| Formula | System | Method | Remark | Lower bound on the imaginary frequency of the transition state [cm-1] |
|---|---|---|---|---|
| H-covered Si(111) | reaction SiHCl(g) + H* → SiH2Cl* (insertion in a surface bond) at a surface Si atom, 1.15 nm² cell | r2SCAN+rVV10 | so low a frequency is only rough | 169 |
| single-silanol-terminated (101) surface of α-cristobalite SiO2 with a hydroxyl density of 4.9 nm⁻² | etch step (*O)3SiF + CHF3(g) → (*O)2SiF2 + *OCHF2 (CHF3 breaking the Si-O back bond), 1.63 nm² surface cell | r2SCAN+rVV10 | so low a frequency is only rough | 195 |